| Compound | Symmetry | Theory | Remark | Result |
|---|---|---|---|---|
| tetragonal GeIrO4 | P-42_1m, no. 113 | DFT-r2SCAN | - | maximum atomic magnetic moment μ_max 0.25 μB; saturation magnetization 0.00 T; ferromagnetic stabilization energy relative to the lowest competing magnetic order -22 meV per magnetic atom |
| Ba2SnF8 | C2/m | DFT-r2SCAN | the crystal is unstable | reaction energy for F2 evolution 6.54 eV per molecule |